r2SCAN meta-GGA predicts that tetragonal ScNi4P2 (P4_2/mnm, No. 136) has a net spin moment of 0.00 μB per atom.